Formula, Symmetry, Method, Mean distance from the Au site to its 12 nearest neighbours [Å]
AuCuAl2, P2/m, GGA-PBEsol, 2.774